First-principles data

## BaLaCu2Ge2 [P4mm]
DFT (r2SCAN) results
electronic density of states near the Fermi level (within about 0.2 eV): 0.419 states/eV per atom
directionally averaged bare plasma frequency: 2.740 eV
basal-plane Drude plasma energy ħω_p: 3.309 eV
c-axis Drude plasma frequency: 0.789 eV
ρ0λ averaged over transport directions: 29.29 10⁻¹⁶ Ω m²
in-plane ρ0 × λ (⊥ c): 20.16 10⁻¹⁶ Ω m²

## ScPd2Ga [P4/mmm]
DFT (r2SCAN) results
electronic density of states near the Fermi level (within about 0.2 eV): 0.473 states/eV per atom
Fermi-surface average of vF: 5.611 10⁵ m/s
directionally averaged bare plasma frequency: 5.305 eV
basal-plane Drude plasma energy ħω_p: 5.674 eV
c-axis Drude plasma frequency: 4.476 eV
ρ0λ averaged over transport directions: 11.01 10⁻¹⁶ Ω m²

## VTiSiC3 [P3m1], +3.6% shear, axes [11-20] and [1-100]
AM05 results
electronic density of states near the Fermi level (within about 0.2 eV): 0.433 states/eV per atom
E_strained − E_unstrained: 4.583 meV atom⁻¹
shear stress: 3.614 GPa

## LaZn3Ga [I4mm]
DFT (PBEsol) results
electronic density of states near the Fermi level (within about 0.2 eV): 0.407 states/eV per atom
G_VRH: 47.16 GPa
Young's modulus (Voigt–Reuss–Hill average): 118.6 GPa
elastic stiffness c11: 153.2 GPa
elastic stiffness c12: 30.52 GPa
elastic stiffness c13: 61.62 GPa